Calculated properties

WC run on Cu2Ge (P4/nmm) finished: average DOS within approximately ±0.2 eV of the Fermi level = 0.337 states/eV per atom
optB88-vdW run on Cu4NiPtCo2 (11-20) (P3m1), film 3.8 angstroms in thickness (remark: doubtful: it includes the strain energy of another functional's geometry) finished: surface energy per unit area = 2.29 J/m²
r2SCAN meta-GGA run on Pb2SrTe2Se (C2) (remark: doubtful) finished: reciprocal of the direction-averaged inverse hole effective mass = 0.264 m_0
optB88-vdW run on Ta5Mo4Pt (P4/mmm), (101) surface, 6.3 Å film finished: calculated energy band gap = 0.00 eV
r²SCAN-L run on AlZr3C2 MAX phase, O at the C position, O doping level: 6.25% finished: average DOS within approximately ±0.4 eV of the Fermi level = 0.294 states/eV per atom
r2SCAN meta-GGA run on BaO8Cl2 (Fddd), neutral O-site vacancy (2-fold site), periodic cell with 44 atoms (remark: doubtful) finished: calculated largest energy gap near the Fermi level = 6.207 eV, calculated E_LUMO − E_HOMO = 6.207 eV
rVV10 run on MnCaCl6 (C2), freestanding sheet, 1-layer slab finished: heat of formation = -1.58 eV/atom
MACE-MPA-0 (machine-learned potential) run on HgCu2GeS3Se (Cm) finished: B0 = 61 GPa
DFT (PBEsol) run on Cd2Zn3Se2Te3 (Cm) (remark: without LO-TO splitting) finished: highest Γ-point phonon frequency = 206 1/cm
SevenNet-l3i5+D3(BJ) (machine-learned potential) run on SiGe3S4Se4 (P1) finished: B0 = 16 GPa
DFT (PBEsol) run on Cu4RuY5, film, in (110) orientation,, thickness ≈ 7 Å, Au substituted for the outermost Cu finished: calculated energy band gap = 0.00 eV
r²SCAN+D3(BJ) run on Ga4InAs2Sb3 (I-4m2) finished: calculated E_LUMO − E_HOMO = 0.184 eV
HISS run on LaInAl (P31m), Ag substituting for In, 1 in 9 finished: average DOS within approximately ±0.4 eV of the Fermi level = 0.445 states/eV per atom
HSE06+D3(BJ) run on 1T-niobium ditelluride, freestanding sheet, 1-layer slab finished: calculated energy band gap = 0.00 eV [expt.: bulk NbTe2 (C2/m): band gap 0 eV (a metal, no gap)]
HSE06 hybrid DFT run on Ge3SSeTe (P1), neutral Ge vacancy (next to 2 S, 3 Se and 1 Te), 36-atom cell, from the pure elements (remark: doubtful: it includes the strain energy of another functional's geometry) finished: E_form = 0.39 eV
DFT (PBEsol) run on VNbSi (001) (Pnma), film 3.9 angstroms in thickness finished: workfunction = 4.47 eV
HSE06 hybrid DFT run on GaNiTlF6 (P312) finished: calculated largest energy gap near the Fermi level = 5.971 eV, calculated E_LUMO − E_HOMO = 5.971 eV, largest atomic spin magnetic moment = 1.802 μ_B
MEAM (force field) run on Ag5Cu (Cm), (010) surface, 4.2 Å film finished: surface energy per unit area = 0.94 J/m²
PET-OMat-S (machine-learned potential) run on Pd4Sr3Sb4 (Pmmm), neutral Sr-site vacancy (12-fold site), vs. pure elements, 33 atoms/cell finished: E_form = 3.23 eV
HSE06 hybrid DFT run on In4Al4P3As5 (Cm), neutral As-on-P antisite (next to 3 Al and 1 In), 32-atom cell finished: average outward displacement of the defect's nearest neighbors = 0.060 angstrom, largest displacement of a host atom = 0.067 angstrom
DFT (PBEsol) run on CrNb2Ta2C5 (R-3m), Hf at the Ta position, sublattice concentration 1/8 finished: average DOS within approximately ±0.4 eV of the Fermi level = 0.416 states/eV per atom, electron spin polarization in an energy window around EF = 22.87 %, total magnetic moment per cell = 6.475 μ_B, largest atomic spin magnetic moment = 1.567 μ_B
r2SCAN meta-GGA run on Ag2SiTe3 (010) (Cc), film 6.6 angstroms in thickness finished: E_vac − E_VBM = 5.38 eV
HSE06 hybrid DFT run on MnCoCaGe2 (100) (I-4m2), film 7.9 angstroms in thickness finished: total magnetic moment per atom = 1.02 μ_B/atom
HSE06 hybrid DFT run on Pd2NpGe2 (100) (I4/mmm), film 4.1 angstroms in thickness finished: average DOS within approximately ±0.2 eV of the Fermi level = 0.534 states/eV per atom, electron spin polarization in an energy window around EF = 9.83 %, largest atomic spin magnetic moment = 3.798 μ_B